{"compound": "zinc-blende AlP", "space_group": "F-43m, cubic", "method": "DFT (PBEsol)", "static k value": 10.5, "experiment": "static permittivity = 9.8 (300 K)"}
{"compound": "Sc2IrPt", "space_group": "P4/mmm", "system": "(110) surface, 4.5 Å film", "method": "r2SCAN+SOC", "remark": "doubtful", "D(E) averaged from about 0.2 eV below to about 0.2 eV above EF [states/eV per atom]": 0.667}
{"compound": "Bi1 Ga1 Sb2 Se6", "system": "neutral Sb vacancy (VSb) (5-fold site) in a sheet, 20 atoms per supercell", "method": "HSE06 hybrid DFT", "calculated energy gap between occupied and unoccupied states [eV]": 0.822, "M_tot per cell [μB]": 1, "maximum site-projected spin moment [μB]": 0.317}
{"compound": "Ni1 Pt2 Y3", "space_group": "P21/m, monoclinic", "system": "(001)-oriented surface, 10.5-Å-thick slab", "method": "HISS", "calculated band-gap energy [eV]": 0.00}
{"compound": "Ir3 Ti5", "space_group": "P4/mmm, tetragonal", "system": "Ru incorporated on the Ir sublattice (RuIr) (site 2 of 2), substitution level 1/12", "method": "r2SCAN meta-GGA", "D(E) averaged from about 0.4 eV below to about 0.4 eV above EF [states/eV per atom]": 0.616}
{"compound": "Rb2PdI2Br4", "space_group": "I4/mmm", "system": "neutral Br vacancy, 36-atom cell", "method": "r2SCAN meta-GGA", "average outward displacement of the defect's nearest neighbors [angstrom]": 0.088, "displacement d_max of the most displaced host atom [angstrom]": 0.781}
{"compound": "Ga1 In4 P5", "space_group": "I-4m2, tetragonal", "method": "r2SCAN+D3(BJ)", "direction-averaged hole mass mh (harmonic mean) [m_0]": 0.191}
{"compound": "Ga4 Sb2 Sn1 Te1", "space_group": "I-42m, tetragonal", "system": "P incorporated on the Te sublattice (PTe), substitution level 1/4", "method": "SG4", "remark": "doubtful: it includes the strain energy of another functional's geometry", "substitution energy [eV]": 0.21}
{"compound": "Al1 In4 P2 Sb3", "space_group": "Imm2, orthorhombic", "method": "HSE06 hybrid DFT", "formation energy from the elements [eV/atom]": -0.25}
{"compound": "Co3 Ni2 Pt1", "space_group": "I41/amd, tetragonal", "system": "(001)-oriented surface, 21.0-Å-thick slab", "method": "r2SCAN meta-GGA", "magnetic moment per atom [μ_B/atom]": 1.29}
{"compound": "Ag2 Si1 Te3", "space_group": "Cc, monoclinic", "system": "(010)-oriented surface, 19.9-Å-thick slab", "method": "r2SCAN meta-GGA", "γ_surf [J m⁻²]": 0.28}
{"compound": "Cd1 Pb2 Se4 Sn1", "space_group": "R-3m, rhombohedral", "system": "neutral Pb antisite on the Sn site (PbSn), 32 atoms per supercell", "method": "HSE06 hybrid DFT", "average outward displacement of the defect's nearest neighbors [angstrom]": 0.041, "displacement d_max of the most displaced host atom [angstrom]": 0.041}